Simulation summary

SG4 run on NbVMo3 in Cmcm, (010) surface, 15.6 Å film finished: calculated E_gap = 0.00 eV
DFT (PBEsol) run on Ru4Co2Ge2Si in Amm2 finished: calculated E_gap = 0.00 eV
TASK run on VK2Br6 (001) surface in C2/m, 11.8 Å slab finished: calculated E_gap = 0.49 eV
HSE06 hybrid DFT run on NaCl-type yttrium monotelluride finished: calculated E_gap = 0.00 eV [lab value: band gap = 0 eV (a metal, no gap)]
HSEsol run on Ni3Co2 (110) surface in I4/mmm, 5.2 Å slab finished: calculated E_gap = 0.00 eV
HSE06 hybrid DFT run on AuPtTi (101) surface in P4/nmm, 9.3 Å slab finished: calculated E_gap = 0.00 eV
r2SCAN meta-GGA run on Al2GaSc3N6 in Cm finished: calculated E_gap = 3.21 eV
HISS run on Al3Cu7Ag2 in Imm2 finished: calculated E_gap = 0.00 eV
HSE12s run on Zr4Mg5, thin film exposing the (101) face, ~8 Å thick ({103} of the parent tetragonal lattice) finished: calculated E_gap = 0.00 eV
DFT (PBEsol) run on NiPd2CoFe4 (110) surface in P4mm, 9.4 Å slab finished: calculated E_gap = 0.00 eV
DFT (PBEsol) run on CaAsP2 in P-1 finished: calculated E_gap = 0.22 eV
HSE06 hybrid DFT run on CuSr2, thin film exposing the (110) face, roughly 8 Å in thickness, outermost Cu sites occupied by Mg finished: calculated E_gap = 0.00 eV
DFT (PBEsol) run on PdCo4 (11-20) surface in R-3m, 5.1 Å slab finished: calculated E_gap = 0.00 eV
HISS+SOC run on ordered CuCNSe0.25S0.75 in R3m finished: calculated E_gap = 3.89 eV
HSE12 run on Bi3In4Au3 (11-20) surface in P3m1, 4.4 Å slab (remark: doubtful) finished: calculated E_gap = 0.41 eV
HSE06 hybrid DFT run on GaCo4Mn3 (100) surface in I4/mmm, 7.9 Å slab finished: calculated E_gap = 0.00 eV
r2SCAN meta-GGA run on CoIr2, thin film exposing the (110) face, parent-cubic {100} orientation, thickness of about 9 Å, with replacement of the outermost cobalt by rhodium finished: calculated E_gap = 0.00 eV
HSE06 hybrid DFT run on CrMo2VN4 in P3m1 finished: calculated E_gap = 0.00 eV
r2SCAN meta-GGA run on RbVCl6 in C2/m finished: calculated E_gap = 1.02 eV
HISS run on Cs2TeI4 in I4/mmm finished: calculated E_gap = 2.80 eV
HSEsol run on Pt2YCa (110) surface in Fm-3m, 9.7 Å slab finished: calculated E_gap = 0.00 eV
r2SCAN meta-GGA run on UN2 in Fm-3m, (111) surface, 18.1 Å film finished: calculated E_gap = 0.89 eV
AM05 run on Au2Cu13 in P-1 finished: calculated E_gap = 0.00 eV
HSE06 hybrid DFT run on Pb6Se5Te in P-3m1, (10-10) surface, 7.5 Å film finished: calculated E_gap = 1.42 eV